reaction cyclo[C(CH2CH3)(O)CHCHCHCHCH]* → PhEt* + O* on Ru(0001), PhEt: ethylbenzene by RPBE//rev-vdW-DF2 (remark: not checked against measurements) -> reaction energy with each species adsorbed separately -1.20 eV
surface step SiCl(ads) → Cl(ads) + Si(ads) on NbSi2(10-12) with Si termination by rev-vdW-DF2 (remark: not checked against measurements) -> reaction energy with each species adsorbed separately -0.10 eV
methylated silica glass (SiCOH) with three Si atoms per methyl group (simulation cell Si30C10O55H30), reaction Si-O + H2 → Si-H + H-O of one molecule with one Si-O bond, minimum over the sampled bonds of this type by r²SCAN+rVV10 (remark: this method missed its lab check on reaction energies; the glass is a bond-switching model) -> ΔE_r with respect to the isolated gas molecule and the empty glass host (exothermic if < 0) 0.70 eV
the reaction Al(CH3)2Cl2* + Ti(CH3)Cl2* → Ti(CH3)2Cl2* + Al(CH3)Cl2* on Al-terminated Al3Ti(110) by rev-vdW-DF2 (remark: this method puts whole depositions too far uphill) -> reaction energy with each species adsorbed separately -0.65 eV
amorphous Al2O3 surface bearing 7.2 OH groups per nm², reaction [C6H6N]* + MoCl5 → Cl* + [C6H6N]MoCl4 at a full inhibitor layer of aniline (bound by aniline + OH* → C6H6N* + H2O; 4.5 per nm²), less one molecule per cell,, lateral cell area: 1.11 nm² by optB88-vdW//r²SCAN+rVV10 (remark: not checked against measurements; one patch of a glass that a learned potential made; the slab has a lower form) -> ΔE_rxn (separated reactants → separated products) -0.40 eV
bare (110) face of molybdenum, reaction EtOH → OEt* + H* (by O-H scission; EtOH = ethanol), lateral cell area: 1.12 nm² by rev-vdW-DF2//r²SCAN+rVV10 (remark: not checked against measurements) -> reaction energy before product desorption, relative to the separated reactants -2.48 eV
amorphous HfO2 with 6.7 OH per nm², reaction O-H* + MoCl5 → O-MoCl4* + HCl at a full inhibitor layer of aniline (bound by aniline + OH* → C6H6N* + H2O; 4.2 per nm²), less one molecule per cell,, 1.19 nm² cell by HSE06-D3(BJ)//r²SCAN+rVV10 (remark: not checked against measurements; one patch of a glass that a learned potential made; other bonds change too) -> reaction energy before product desorption, relative to the separated reactants -1.52 eV, ΔE_rxn (separated reactants → separated products) -1.87 eV
amorphous TiO2 surface bearing 4.1 OH groups per nm², reaction O-H* + hexyne → O-(hexyne·H)* (hexyne = 3-hexyne), lateral cell area: 1.46 nm² by rev-vdW-DF2//r²SCAN+rVV10 (remark: not checked against measurements; one patch of a glass that a learned potential made) -> reaction energy before product desorption, relative to the separated reactants -1.15 eV
reaction Co(EtCp)2* + H* → Co(EtCp)* + EtCpH* on Al/Co-terminated CoAl(110), EtCpH: 1-ethylcyclopentadiene by rev-vdW-DF2 (remark: this method puts whole depositions too far uphill) -> reaction energy with each species adsorbed separately -1.12 eV
loss of one H atom from adsorbed CH3CCH to the surface, forming CH3CC* and H*, on Al-terminated CuAl2(001) (θ phase) by rev-vdW-DF2 (remark: not checked against measurements; the surface itself rearranges) -> reaction energy with each species adsorbed separately 0.93 eV
otherwise Cl-covered Si(001)-2×1, reaction SiHCl(g) → SiHCl* (addition to dangling bonds; the Si atom bridges the two sites) at the two atoms of one dimer (bare Ge and bare Ge), 2.36 nm² cell by r²SCAN+rVV10 (remark: not checked against measurements) -> energy of the product relative to the separated reactants -3.05 eV
the reaction CH4* → CH3* + H* on Al-terminated RuAl(100) by RPBE//rev-vdW-DF2 (remark: not checked against measurements) -> reaction energy with each species adsorbed separately 0.14 eV
amorphous phase of LaAlO3, reaction La-O + HF → La-F + H-O of one molecule with one La-O bond, avg. over 3 typical bond sites by r²SCAN on r²SCAN+rVV10 geometries (remark: the same calculation in r2SCAN+rVV10 missed its lab check on reaction energies; a learned potential made the glass; the search is unsure in glasses with a metal; many such bonds gave no path) -> ΔE_r with respect to the isolated gas molecule and the empty glass host (exothermic if < 0) -0.83 eV
reaction EtCpH* → (EtCp)* + H* on Al/Ni-terminated NiAl(110), EtCpH: 1-ethylcyclopentadiene by optB88-vdW//rev-vdW-DF2 (remark: not checked against measurements) -> reaction energy with each species adsorbed separately -0.04 eV
the reaction SiClI3* → SiI3* + Cl* on Ni-terminated δ-Ni2Si(100) (axes b < a < c) by optB88-vdW//rev-vdW-DF2 (remark: not checked against measurements) -> reaction energy with each species adsorbed separately -1.32 eV
CCHCHCHC(ads) → CCHCHCC(ads) + H(ads) on the Ir(211) surface by RPBE//rev-vdW-DF2 (remark: not checked against measurements) -> reaction energy with each species adsorbed separately -0.12 eV